formula & method & calculated E$_{g}$^QP (G₀W₀) [eV] \\
\hline
thortveitite-type O$_{7}$V$_{2}$Zn$_{2}$ & G0W0 from r²SCAN & 3.66 \\